Simulation summary

Formula	Case	Method	Remark	Result
attack of H2SO4(aq) that breaks the Si–N bond of Si(NH2)2(OH)-NHSiH3 (a cluster representing silicon nitride)	3 extra explicit H2O, [preassociated etchant] = 1 M, associative mechanism	ωB97M-V/C-PCM//B3LYP-D4	this method missed its lab check; probably overstates the barrier, as another protonated group would leave first; ωB97M-V's Si-N barriers are far below those from measured etch rates	Gibbs energy barrier at 25 °C (largest rise from the reactants or any minimum reached first) 44.9 kJ/mol; log10 of the Eyring rate per bond in s⁻¹ (25 °C, 1 mol/L of preassociated etchant) 4.9
the aqueous cleavage of the Ta-N bond of TaO(OH)2-NHTaO(OH)2 (a cluster model of the oxidised surface of a nitride of Ta) by acid hydrolysis with H3O⁺	3 further explicit waters, etchant at 1 mol/L, hydrolysis	PBE0-D3(BJ)/SMD//B3LYP-D4	this method missed its lab check; the metal has fewer neighbors than in many solids, so may react far more easily than its film; the metal may hold too few waters; ωB97M-V's barriers on metals are below measured ones; forms with a further bridge, which can be much lower, were left out	Gibbs energy barrier at 25 °C (largest rise from the reactants or any minimum reached first) 39.2 kJ/mol; log10 of the Eyring rate per bond in s⁻¹ (25 °C, 1 mol/L of etchant) 5.9
aqueous SiF3-OSi(OH)3 + OH⁻ reaction (Si–O cleavage, SiO2 cluster model)	extra explicit waters: 3, etchant: 1 M, mechanism: associative	PBE0-D3(BJ)/SMD//B3LYP-D4	this method missed its lab check	Gibbs energy barrier at 25 °C (largest rise from the reactants or any minimum reached first) 68.9 kJ/mol; log10 of the Eyring rate per bond in s⁻¹ (25 °C, 1 mol/L of etchant) 0.7
Si–O bond cleavage in the silicon oxynitride cluster model Si(NH2)2(OH)-OSiH3 by H3PO4 in aqueous solution	extra explicit waters: 3, etchant: 1 M, mechanism: associative	ωB97M-V/C-PCM//B3LYP-D4	this method missed its lab check; probably overstates the barrier, as another protonated group would leave first; a lower path may exist	Gibbs energy barrier at 25 °C (largest rise from the reactants or any minimum reached first) 69.1 kJ/mol; log10 of the Eyring rate per bond in s⁻¹ (25 °C, 1 mol/L of etchant) 0.7
Si–N bond-breaking reaction between H2PO4⁻ and a cluster mimicking silicon nitride (Si(NHSiH3)3-NH2) under aqueous conditions	extra explicit waters: 3, etchant: 1 M, mechanism: associative	r2SCAN-D4/SMD//B3LYP-D4	this method missed its lab check; ωB97M-V's Si-N barriers are far below those from measured etch rates	Gibbs energy barrier at 25 °C (largest rise from the reactants or any minimum reached first) 33.7 kJ/mol; log10 of the Eyring rate per bond in s⁻¹ (25 °C, 1 mol/L of etchant) 6.9
the aqueous cleavage of the Si-O bond of SiF3-OSiH3 (a cluster model of SiO2) by water (helped by H2PO4⁻)	3 further explicit waters, etchant at 1 mol/L, associative path	ωB97M-V/C-PCM//B3LYP-D4	this method missed its lab check	Gibbs energy barrier at 25 °C (largest rise from the reactants or any minimum reached first, even off the path) 53.3 kJ/mol; log10 of the Eyring rate per bond in s⁻¹ (25 °C, 1 mol/L of etchant) 3.5
Si–C bond scission in Si(OH)3–CH3 (low-k SiCOH cluster model) by HF together with H3O⁺ in water	3 extra explicit H2O, [preassociated etchant] = 1 M, associative mechanism	DLPNO-CCSD(T)/CBS//B3LYP-D4 plus ωB97M-V/SMD solvation	this method missed its lab check	Gibbs energy barrier at 25 °C (largest rise from the reactants or any minimum reached first) 165.7 kJ/mol; log10 of the Eyring rate per bond in s⁻¹ (25 °C, 1 mol/L of preassociated etchant) -16.2
aqueous Si(NH2)3-NHCH3 + OH⁻ reaction (Si–N cleavage, SiCN cluster model)	extra explicit waters: 3, etchant: 1 M, mechanism: associative	r2SCAN-D4/SMD//B3LYP-D4	this method missed its lab check; ωB97M-V's Si-N barriers are far below those from measured etch rates	Gibbs energy barrier at 25 °C (largest rise from the reactants or any minimum reached first) 70.4 kJ/mol; log10 of the Eyring rate per bond in s⁻¹ (25 °C, 1 mol/L of etchant) 0.5
aqueous-phase water attack that cleaves the Si-O bond of a low-k carbon-doped oxide model (the Si(OSiH3)(CH3)2-OSiH3 cluster)	pure water, 3 explicit water molecules added, via the associative pathway	LC-ωPBE-D3(BJ)/SMD//B3LYP-D4	this method missed its lab check	Gibbs energy barrier at 25 °C (largest rise from the reactants or any minimum reached first) 131.1 kJ/mol; log10 of the Eyring rate per bond in s⁻¹ (25 °C, in pure water) -10.2
aqueous cleavage of the Si-O bond of Si(CH3)3-OSi(OH)3 (a cluster model of a silylated oxide or low-k film) by water (helped by NH3)	3 additional explicit H₂O, etchant at 1 mol L⁻¹, alternative pathway (associative) rather than the lowest found	ωB97M-V/C-PCM//B3LYP-D4	this method missed its lab check	Gibbs energy barrier at 25 °C (largest rise from the reactants or any minimum reached first) 106.4 kJ/mol
the aqueous cleavage of the Si-N bond of Si(OH)2F-NHSiH3 (a cluster model of silicon nitride) by HF with H3O⁺	3 further explicit waters, etchant at 1 mol/L, its parts already together, associative path	ωB97M-V/C-PCM//B3LYP-D4	this method missed its lab check; ωB97M-V's Si-N barriers are far below those from measured etch rates	Gibbs energy barrier at 25 °C (largest rise from the reactants or any minimum reached first) 35.8 kJ/mol; log10 of the Eyring rate per bond in s⁻¹ (25 °C, 1 mol/L of preassociated etchant) 6.5
aqueous Ge–Si oxidation reaction between HOCl and the Ge(SiH3)(OH)2–SiH3 molecular cluster model of SiGe	microsolvated by 3 additional H2O, c(etchant) = 1 mol/L, oxidation in multiple steps	PBE0-D3(BJ)/SMD//B3LYP-D4	this method missed its lab check; ωB97M-V's barriers for Ge and SiGe are far above those from measured etch rates	Gibbs energy barrier at 25 °C (largest rise from the reactants or any minimum reached first) 57.0 kJ/mol; log10 of the Eyring rate per bond in s⁻¹ (25 °C, 1 mol/L of etchant) 2.8
the aqueous cleavage of the Si-N bond of Si(NH2)2F-NHSiH3 (a cluster model of silicon nitride) by HF	1 further explicit water, etchant at 1 mol/L, an alternative to the lowest path found, associative path	ωB97M-V/C-PCM//B3LYP-D4	this method missed its lab check; ωB97M-V's Si-N barriers are far below those from measured etch rates	Gibbs energy barrier at 25 °C (largest rise from the reactants or any minimum reached first) 100.1 kJ/mol
reaction Si(OH)3-SiH3 + F⁻ (Si-Si cleavage, aqueous, Si cluster model)	extra explicit waters: 3, etchant: 1 M, mechanism: associative	ωB97M-V/C-PCM//B3LYP-D4	this method missed its lab check	Gibbs energy barrier at 25 °C (largest rise from the reactants or any minimum reached first) 39.3 kJ/mol; log10 of the Eyring rate per bond in s⁻¹ (25 °C, 1 mol/L of etchant) 5.9
cleavage of the Ge–Si bond by aqueous F⁻ in the Ge(SiH3)(OH)2-SiH3 cluster model of SiGe	6 additional explicit water molecules, 1 M etchant, direct pathway without adduct formation	ωB97M-V/SMD//B3LYP-D4	this method missed its lab check; ωB97M-V's barriers for Ge and SiGe are far above those from measured etch rates	Gibbs energy barrier at 25 °C (largest rise from the reactants or any minimum reached first) 119.8 kJ/mol; log10 of the Eyring rate per bond in s⁻¹ (25 °C, 1 mol/L of etchant) -8.2; log10 of the second-order Eyring rate constant per bond in L mol⁻¹ s⁻¹ (25 °C, dilute limit) -8.2
the aqueous oxidation of the Si-Si bond of SiH2(OH)-SiH2OH (a cluster model of silicon) by HO2⁻	3 further explicit waters, etchant at 1 mol/L, multistep oxidation	DLPNO-CCSD(T)/CBS//B3LYP-D4 plus ωB97M-V/SMD solvation	this method missed its lab check	Gibbs energy barrier at 25 °C (largest rise from the reactants or any minimum reached first) 27.3 kJ/mol; log10 of the Eyring rate per bond in s⁻¹ (25 °C, 1 mol/L of etchant) 8.0
Si–O scission by HF2⁻(aq) at the SiF2-O linkage of the ring cluster SiF2O(SiH2O)2 representing strained SiO2	extra explicit waters: 3, etchant: 1 M, mechanism: associative	PBE0-D3(BJ)/SMD//B3LYP-D4	this method missed its lab check	Gibbs energy barrier at 25 °C (largest rise from the reactants or any minimum reached first) 30.6 kJ/mol; log10 of the Eyring rate per bond in s⁻¹ (25 °C, 1 mol/L of etchant) 7.4
oxidation of the germanium model compound GeHF2–GeH3 at its Ge–Ge bond with AcOOH in water	microsolvated by 3 additional H2O, c(etchant) = 1 mol/L, oxidation in multiple steps	ωB97M-V/SMD//B3LYP-D4	this method missed its lab check; ωB97M-V's barriers for Ge and SiGe are far above those from measured etch rates	Gibbs energy barrier at 25 °C (largest rise from the reactants or any minimum reached first) 115.6 kJ/mol; log10 of the Eyring rate per bond in s⁻¹ (25 °C, 1 mol/L of etchant) -7.5; log10 of the second-order Eyring rate constant per bond in L mol⁻¹ s⁻¹ (25 °C, dilute limit) -7.5
OH⁻-induced Si–N bond scission at the Si(NH2)2-NH unit of the silicon nitride model ring Si(NH2)2NH(SiH2NH) in water	extra explicit waters: 3, etchant: 1 M, mechanism: associative	ωB97M-V/SMD//B3LYP-D4	this method missed its lab check; ωB97M-V's Si-N barriers are far below those from measured etch rates	Gibbs energy barrier at 25 °C (largest rise from the reactants or any minimum reached first) 55.1 kJ/mol; log10 of the Eyring rate per bond in s⁻¹ (25 °C, 1 mol/L of etchant) 3.1; log10 of the second-order Eyring rate constant per bond in L mol⁻¹ s⁻¹ (25 °C, dilute limit) 3.1
the aqueous cleavage of the Si-O bond of Si(OH)2-O in the ring Si(OH)2O(SiH2O)2 (a cluster model of strained SiO2) by H3PO4	3 further explicit waters, etchant at 1 mol/L, associative path	ωB97M-V/SMD//B3LYP-D4	this method missed its lab check	Gibbs energy barrier at 25 °C (largest rise from the reactants or any minimum reached first) 79.8 kJ/mol; log10 of the Eyring rate per bond in s⁻¹ (25 °C, 1 mol/L of etchant) -1.2; log10 of the second-order Eyring rate constant per bond in L mol⁻¹ s⁻¹ (25 °C, dilute limit) -1.2
aqueous cleavage of the Si-N bond of SiF3-NHSiH3 (a cluster model of silicon nitride) by water (helped by NH4⁺)	extra explicit waters: 3, etchant: 1 M, mechanism: associative	r2SCAN-D4/SMD//B3LYP-D4	this method missed its lab check; ωB97M-V's Si-N barriers are far below those from measured etch rates	Gibbs energy barrier at 25 °C (largest rise from the reactants or any minimum reached first) 29.8 kJ/mol; log10 of the Eyring rate per bond in s⁻¹ (25 °C, 1 mol/L of etchant) 7.6
aqueous-phase Si–Br scission of SiH3-Br by the HF2⁻ ion	3 additional explicit H₂O, etchant at 1 mol L⁻¹, alternative pathway (associative) rather than the lowest found	DLPNO-CCSD(T)/CBS//B3LYP-D4 plus ωB97M-V/SMD solvation	this method missed its lab check; rough, as a constrained structure stands in for a saddle	Gibbs energy barrier at 25 °C (largest rise from the reactants or any minimum reached first) 32.1 kJ/mol
the aqueous oxidation of the Ge-Si bond of GeH2-Si on an edge of a ten-atom cage cut from silicon and capped with H, as on a (100) face, with Si elsewhere (a cluster model of SiGe) by HO2⁻	3 further explicit waters, etchant at 1 mol/L, multistep oxidation	ωB97M-V/C-PCM//B3LYP-D4	this method missed its lab check; ωB97M-V's barriers for Ge and SiGe are far above those from measured etch rates	Gibbs energy barrier at 25 °C (largest rise from the reactants or any minimum reached first) 44.6 kJ/mol; log10 of the Eyring rate per bond in s⁻¹ (25 °C, 1 mol/L of etchant) 5.0
Si–N bond cleavage by F⁻ in the silicon nitride cluster model Si(NH2)3-NH2 in aqueous solution	extra explicit waters: 3, etchant: 1 M, mechanism: associative	PBE0-D3(BJ)/SMD//B3LYP-D4	this method missed its lab check; ωB97M-V's Si-N barriers are far below those from measured etch rates	Gibbs energy barrier at 25 °C (largest rise from the reactants or any minimum reached first) 75.1 kJ/mol; log10 of the Eyring rate per bond in s⁻¹ (25 °C, 1 mol/L of etchant) -0.4